Simulation summary

clean GaN (11-20), reaction Al (adatom) + Ga (top layer) → Al (top layer) + Ga (adatom) (an adatom's exchange into the top layer), 1.14 nm² cell by transition-state theory on rev-vdW-DF2//r2SCAN+rVV10 (remark: not checked against measurements; its electronic state is in doubt) → log10 of the rate coefficient for crossing the barrier, in s⁻¹, at 700 °C 6.5, log10 of the rate coefficient for crossing the barrier, in s⁻¹, at 900 °C 7.6, log10 of the rate coefficient for crossing the barrier, in s⁻¹, at 1100 °C 8.3